step with initial state cyclo[C(CH(CH2)2)CHCC(CH3)(O)CHCH]* and final state cyclo[C(CH(CH2)2)CCHC(CH3)(O)CCH]* + H* on Ru (10-15) by RPBE//rev-vdW-DF2 (remark: not checked against measurements) => reaction energy (each species adsorbed separately) 0.09 eV
surface reaction SiH2I(ads) → SiH2(ads) + I(ads) on C49-TiSi2(021) with Si termination (lattice parameters a < c < b) by r2SCAN+rVV10//rev-vdW-DF2 (remark: not checked against measurements) => reaction energy (each species adsorbed separately) -0.63 eV
reaction NH3* + O* → NH2* + OH* on the Al/Rh-terminated RhAl(110) surface by optB88-vdW//rev-vdW-DF2 (remark: not checked against measurements) => reaction energy (each species adsorbed separately) 0.27 eV
decomposition of surface-bound AlF2 to surface-bound AlF and fluorine adatom on Mo(110) by optB88-vdW//rev-vdW-DF2 (remark: this method puts whole depositions too far uphill) => reaction energy (each species adsorbed separately) 0.18 eV
clean (100)-oriented TiN surface, reaction RuO4 → RuO3* + O* at a full inhibitor layer of 1,2,4-triazole (bound by triazole → C2H2N3* + ½ H2; 5.6 per nm²), less one molecule per cell,, 1.78 nm² cell by optB88-vdW//r2SCAN+rVV10 (remark: not checked against measurements) => reaction energy (from the separated reactants to the adsorbed products) -4.34 eV
amorphous WO3 surface bearing 4.1 OH groups per square nanometer, a model of the native oxide on W metal, reaction O-H* + MoF6 → O-MoF5* + HF, 1.46 nm² cell by HSE06-D3(BJ)//r2SCAN+rVV10 (remark: not checked against measurements; one patch of a glass that a learned potential made) => reaction energy (from the separated reactants to the separated products) -0.57 eV
decomposition of chemisorbed or physisorbed CHC to surface-bound C2 and H on Al/Sc-terminated Al3Sc(111) by rev-vdW-DF2 (remark: not checked against measurements; the surface itself rearranges) => reaction energy (each species adsorbed separately) -0.21 eV
otherwise H-terminated Si(001)-(2×1), reaction SiH2Cl* + H* → SiH2* + HCl(g) (elimination from an adsorbed fragment; the group's Cl leaves with the other site's H, and its Si atom bonds to that site) at the two atoms of one dimer (Si-SiH2Cl and Si-H), 2.36 nm² cell by rev-vdW-DF2//r2SCAN+rVV10 (remark: not checked against measurements) => reaction energy (to the separated products) 2.07 eV, reaction energy (to the adsorbed products, before desorption) 1.82 eV, desorption energy of the gaseous product 0.24 eV
hydroxylated m-ZrO2(-111) with 4.5 bridging OH/nm², reaction Ru(tmm)(CO)3 → Ru(tmm)(CO)2* + CO (Ru(tmm)(CO)3 = tricarbonyl(trimethylenemethane)ruthenium) at a full inhibitor layer of (dimethylamino)trimethylsilane (bound by SiMe3(NMe2) + H* → SiC3H9* + C2H7N; 3.0 per nm²), less one molecule per cell,, 1.33 nm² cell by ωB97M-V//r2SCAN+rVV10 (remark: not checked against measurements) => reaction energy (from the separated reactants to the adsorbed products) 0.48 eV, reaction energy (from the separated reactants to the separated products) 0.48 eV
H-covered Si(110), reaction H* + H* → H2(g) (recombinative desorption) at two top atoms that surface each other across a trough (Si-H and Ge-H), 1.25 nm² cell by rev-vdW-DF2//r2SCAN+rVV10 (remark: not checked against measurements) => reaction energy (to the separated products) 1.91 eV, reaction energy (to the adsorbed products, before desorption) 1.88 eV, desorption energy of the gaseous product 0.03 eV
cyclo[C(CH2CH3)(SiH2)CHCHCHCH]* → cyclo[C(CH2CH3)(SiH)CHCHCHCH]* + H* on Ru/Si-terminated CsCl-type RuSi(110) by RPBE//rev-vdW-DF2 (remark: not checked against measurements) => reaction energy (each species adsorbed separately) 0.20 eV
reaction Al(Me-amd)(CH3)2* → Al(CH3)2* + Me-amd* on Al-terminated θ-CuAl2(001), Me-amd: N,N'-dimethylacetamidinate by RPBE//rev-vdW-DF2 (remark: this method puts whole depositions too far uphill) => reaction energy (each species adsorbed separately) -0.18 eV